DFT results

At the PBEsol+DMFT level, Co<sub>3</sub>Ni<sub>3</sub>Pt<sub>2</sub> (#59) (2 + 2 superlattice) shows a max. long-lived d moment (PM state) of 1.062 μB, a highest instantaneous on-site magnetic moment of the d electrons of 1.713 μB and a quasi-particle mass in units of the bare band mass of 2.357.